clean (110)-oriented RuAl surface, surface Ru atom (bonded to 6 Al and 4 Ru, and to Ti and I of the adsorbate; 0.1 Å above the adsorbate-free surface's top heavy atom; one of 2 alike) beside reacted TiI4 (split into I3Ti (on Al and Ru) and I (on Al and Ru)), surface coverage 1.00 nm⁻² by RPBE ΔSCF on r2SCAN+rVV10 geometries (remark: its lab check passed, but had no case like this; other products may be lower) => ΔE_B(Ru 3d5/2) relative to the substrate line 0.45 eV
(110) surface of molybdenum with a 2×1 superstructure of oxygen in threefold hollows at half-monolayer coverage, Ru atom (bonded to 7 C) of intact adsorbed tricarbonyl(1,3-cyclohexadiene)ruthenium, surface coverage 0.89 nm⁻² by RPBE ΔSCF on r2SCAN+rVV10 geometries (remark: not checked against measurements; at best metastable, as a reacted form is lower; less sure for a transition metal in a compound) => core-level Ru 3d5/2 binding-energy shift (relative to Ru bonded to 7 C in gaseous Ru(chd)(CO)3, after adding the adsorbate-free surface's work function) -1.66 eV